DFT results

| compound | case | method | remark | r_min(E = 1 eV) [Å] | r_min(E = 3 eV) [Å] | r_min(E = 10 eV) [Å] | r_min(E = 30 eV) [Å] | r_min(E = 100 eV) [Å] |
|---|---|---|---|---|---|---|---|---|
| isolated system of one neutral rubidium atom and one neutral thallium atom | lowest state found, impact parameter b = 0, vs. Ecm | scalar-relativistic CCSD(T) | not checked against measurements; lacks spin-orbit coupling, which matters here | 2.573 | 2.273 | 1.907 | 1.575 | 1.242 |